DFT results

According to DFT (PBEsol), macedonite (lead titanate) (under uniaxial strain of -0.8% in the [110] direction) has a mean transverse strain of 0.724 %.